Calculated properties

We ran r2SCAN0 on tetragonal SiS2 (silicon disulfide) (space group I4/mcm) and found that its calculated E_g (direct) is 5.20 eV and its crystallographic density D_x is 1.78 g/cm^3. As measured, SiS2 (orthorhombic, Ibam) has a density of 2.02 g/cm³.
When rhombohedral CoO(OH) (cobalt oxyhydroxide) (space group R3m) is calculated with HSE06+D3, the calculated E_g (direct) is 4.28 eV and the crystallographic density D_x is 5.09 g/cm^3. Experimentally, CoO(OH) (NaHF2 type, R-3m) has a density of 4.92 g/cm³ (X-ray density, X-ray powder diffraction).
When triclinic BiOHF2 (space group P1) is calculated with HSE06, the calculated E_g (direct) is 5.69 eV.
We ran r²SCAN on cubic mercuric fluoride and found that its calculated E_g (direct) is 1.50 eV.